DFT results

interstitial N₂ molecule in amorphous In-Ga-Zn oxide (In:Ga:Zn = 5:1:6), at a site next to a void, relaxing in charge state 0 to molecular N₂ with one N not bonded to any metal and the other bonded to In at 2.57 Å, Fermi level at the CBM, relative to N₂ gas | HISS (remark: a learned potential made the glass; not checked against measurements; without dispersion; one site in one model) | E_form, charge state 0: 1.36 eV
surface step Pt(CH₃)* + H* → Pt* + CH₄* on the Pt(111) surface | optB88-vdW//rev-vdW-DF2 (remark: the same calculation in rev-vdW-DF2 missed its lab check; the saddle is only one stage's, and another may be higher; DFT didn't follow the whole path) | activation barrier with respect to the separately adsorbed reactants: 0.42 eV